DFT results

We ran PET-MAD-S 1.6 (machine-learned potential) on ZrTi2Ru3 [P4/mmm] and found that its enthalpy of formation is -0.78 eV/atom. We ran r2SCAN meta-GGA on a (110)-oriented surface of Hf5Ru4Ni [P4/mmm] (4.5 Å thick film) (remark: doubtful) and found that its D(E) averaged from about 0.2 eV below to about 0.2 eV above EF is 0.553 states/eV per atom. When the (001) surface of CaBi2O4 [C2/m] (6.1 Å film) is calculated with MACE-MPA-0+D3(BJ) (machine-learned potential), the E_surf is 0.42 J/m². When a (001)-oriented surface of Mg4In4Sn [I4/mmm] (6.6 Å thick film) is calculated with r2SCAN meta-GGA, the mean NN distance is 3.111 Å, the slab thickness between the outermost nuclei is 4.805 Å and the minimum atomic pair distance r_min is 3.071 Å. We ran WC on Cd4SSeTe2 [P-4m2] and found that its calculated largest energy gap near the Fermi level is 0.454 eV and its calculated highest occupied to lowest unoccupied eigenvalue gap is 0.454 eV. When Cd2Si2SbPAs2 [C2] is calculated with HSE06 hybrid DFT, the G_Hill is 34.56 GPa, the Hill-averaged Young's modulus is 88.54 GPa, the alloy formation enthalpy from the I212121 parent compounds CdSiPAs and CdSiSbAs is 2.872 meV per atom, the VRH Poisson's ratio is 0.281, the polycrystalline longitudinal sound velocity is 4.800 km/s and the speed of sound (shear waves, polycrystal) is 2.650 km/s. We ran r2SCAN meta-GGA on CoNi3 [R-3m] and found that its cell volume per atom is 10.6 Å^3/atom. When a Mo-for-vanadium substitution (Mo_V) in tetragonal spinel ZnV2O4 (on 1 of 8 sublattice sites) is calculated with GGA-PBEsol, the D(E) averaged from about 0.4 eV below to about 0.4 eV above EF is 0.569 states/eV per atom, the spin polarisation in the vicinity of the Fermi level is -2.55 %, the total magnetization of the cell is 0.203 Bohr magnetons and the maximum spin magnetic moment on a single atom is 1.468 Bohr magnetons. We ran r2SCAN meta-GGA on a Sn-for-Al substitution (Sn_Al) (site 3 of 4) in ScHf3Al8 [P3m1] (on 1 of 24 sublattice sites) and found that its D(E) averaged from about 0.4 eV below to about 0.4 eV above EF is 0.364 states/eV per atom. We ran r2SCAN meta-GGA on a neutral Te vacancy in Hg4ZnSeTe4 [I-4] (30-atom cell) and found that its largest atomic shift in the host crystal is 2.485 Å. We ran r2SCAN meta-GGA on Rb2LiDyBr6 [P4/mmm] and found that its calculated VBM–CBM gap is 0.93 eV. We ran DFT-LDA on a neutral Br vacancy in NaO2Br [P21/c] (32-atom cell) and found that its calculated highest occupied to lowest unoccupied eigenvalue gap is 0.000 eV. When a Cd-for-Mn substitution (Cd_Mn) in MnCo2Ge [Fm-3m] (x_Cd = 12.5%) is calculated with r2SCAN meta-GGA, the D(E) averaged from about 0.4 eV below to about 0.4 eV above EF is 0.455 states/eV per atom, the spin polarisation in the vicinity of the Fermi level is 31.99 %, the total magnetization of the cell is 35.72 Bohr magnetons and the maximum spin magnetic moment on a single atom is 3.282 Bohr magnetons. We ran AM05 on Sc2Se3 [R-3c] and found that its calculated VBM–CBM gap is 1.11 eV. Experimentally, Sc2Se3 (Fddd) has a band gap of 2.13 eV. We ran GGA-PBEsol on a (0001)-oriented surface of Ir2CoAl4 [R-3m] (19.9 Å thick film) and found that its work function is 4.49 eV. When a neutral missing Ge atom (v_Ge) in TaWGe2Si2 [P4/mmm] (24-atom simulation cell) is calculated with r2SCAN meta-GGA, the D(E) averaged from about 0.4 eV below to about 0.4 eV above EF is 0.376 states/eV per atom. We ran WC on Si substituting for N (site 1 of 4) in HfTi5N4O6 [Cm] (1 in 12) (remark: doubtful: it includes the strain energy of another functional's geometry) and found that its energy of substitution is 6.12 eV. When MgLaCu2 [P6_3/mmc] is calculated with SevenNet-0 (machine-learned potential) (remark: doubtful: it relaxed to a cell whose proportions differ from the given one's by over 8%), the enthalpy of formation is -0.20 eV/atom. We ran r2SCAN meta-GGA on a neutral missing Y atom (v_Y) (3-fold site) in Y5Ir2Sb [Fmmm] (32-site supercell, all Δμ = 0 relative to the elemental phases) and found that its formation enthalpy is 2.60 eV. When a Sn-for-Ta substitution (Sn_Ta) (site 3 of 4) in Ta4Nb2VC7 [R3m] (x_Sn = 25%) is calculated with r2SCAN+SOC, the D(E) averaged from about 0.4 eV below to about 0.4 eV above EF is 0.293 states/eV per atom. We ran GGA-PBEsol on a (001)-oriented surface of VPd2NiGe2 [P-4m2] (13.3 Å thick film) and found that its work function is 4.72 eV. We ran GGA-PBEsol on neutral antisite Ta on the W sublattice (Ta_W) (site 1 of 2) in Ta3W2N5 [Amm2] (50-atom simulation cell) and found that its D(E) averaged from about 0.4 eV below to about 0.4 eV above EF is 0.323 states/eV per atom. We ran r2SCAN+SOC on a (001)-oriented surface of Pd2Ag5 [C2/c] (7.3 Å thick film) (remark: doubtful: it includes the strain energy of another functional's geometry) and found that its E_surf is 1.32 J/m². We ran WC on Cd6STe5 [P3m1] and found that its calculated largest energy gap near the Fermi level is 0.360 eV and its calculated highest occupied to lowest unoccupied eigenvalue gap is 0.360 eV. When WMoSSe3 [Pmc2_1] is calculated with DFT-LDA (remark: doubtful), the conduction-band effective mass is 0.91 m0. We ran OFR2 on Au2Ga2Sn [P6_3/mmc] and found that its D(E) averaged from about 0.2 eV below to about 0.2 eV above EF is 0.340 states/eV per atom. When a (11-20)-oriented surface of ZnInPS [R3m] (8.0 Å thick film) is calculated with HSE06 hybrid DFT, the E_surf is 0.51 J/m². We ran HSE06 hybrid DFT on neutral antisite Co on the Fe sublattice (Co_Fe) in Zr4FeCo [I422] (24-site supercell, all Δμ = 0 relative to the elemental phases) (remark: doubtful: it includes the strain energy of another functional's geometry) and found that its formation enthalpy is -0.95 eV. We ran r2SCAN meta-GGA on a neutral missing N atom (v_N) (site 3 of 4) in ordered Hf0.75Zr0.25N [R3m] (32-site supercell, all Δμ = 0 relative to the elemental phases) and found that its formation enthalpy is 3.99 eV. We ran GGA-PBEsol on Ge substituting for As (site 4 of 6) in InAl4BAs6 [P3m1] (1 in 24) and found that its energy of substitution is 1.25 eV. When Be2MgZnGe4N8 [Pm] is calculated with vdW-DF2, the calculated VBM–CBM gap is 1.75 eV. When a (010)-oriented surface of Cu2CdSiSSe3 [Cm] (8.0 Å thick film) is calculated with r2SCAN meta-GGA, the electron affinity is 4.10 eV.